First-principles data

Q: What does PBEsol give for MgWPd₆ (P4/mmm, no. 123)?
A: The density of states within about 0.2 eV of the Fermi level is 0.358 states/eV per atom, the shear modulus (Hill average) is 94.59 GPa, the Young's modulus (Hill average) is 243.6 GPa, the elastic constant C11 is 290.6 GPa, the elastic constant C12 is 147.3 GPa and the elastic constant C13 is 143.8 GPa.

Q: What does r2SCAN+rVV10 give for 3R-tantalum disulphide (biaxially strained by +2% in the (0001) plane, cell otherwise fixed)?
A: The density of states within about 0.2 eV of the Fermi level is 0.805 states/eV per atom, the mean Fermi velocity is 2.481 10⁵ m/s, the energy relative to the unstrained cell is 12.92 meV/atom and the mean in-plane stress, positive in tension is 5.230 GPa.

Q: What does HSE06 give for CdSn₃Se₄ (P4/mmm, no. 123) (sheared by +3% between the [100] and [001] axes)?
A: The density of states within about 0.2 eV of the Fermi level is 0.047 states/eV per atom, the energy relative to the unstrained cell is 1.357 meV/atom and the shear stress is 0.547 GPa.

Task: estimate the HSEsol result for VWRh₆ (P4/mmm, no. 123).
Answer: density of states within about 0.2 eV of the Fermi level 0.454 states/eV per atom

Task: estimate the r2SCAN result for TaW2B6 (R-3m) (-1% uniaxial strain along [11-20]).
Answer: density of states within about 0.2 eV of the Fermi level 0.285 states/eV per atom, energy relative to the unstrained cell 1.327 meV/atom and uniaxial stress, positive in tension -5.129 GPa

Task: estimate the r2SCAN result for Zr₂AuAg (Pmm2, no. 25).
Answer: density of states within about 0.2 eV of the Fermi level 0.934 states/eV per atom, mean Fermi velocity 3.615 10⁵ m/s, Drude plasma energy (mean over directions) 4.946 eV and resistivity times mean free path, ρλ (mean over directions) 10.11 10⁻¹⁶ Ω m²

Q: What does SG4 give for Ga₂AlP₂As (P-3m1, no. 164)?
A: The density of states within about 0.2 eV of the Fermi level is 0.413 states/eV per atom.

Q: What does r2SCAN give for AgIn₂ (Fm-3m, no. 225)?
A: The density of states within about 0.2 eV of the Fermi level is 0.348 states/eV per atom, the mean Fermi velocity is 13.04 10⁵ m/s, the Drude plasma energy (mean over directions) is 8.139 eV and the resistivity times mean free path, ρλ (mean over directions) is 10.05 10⁻¹⁶ Ω m².